DFT results

Calculations on orthorhombic Ti₅Si₂Te₂ (space group Cmce, no. 64) with DFT (r2SCAN) yield an average volume per atom of 18 A^3/atom.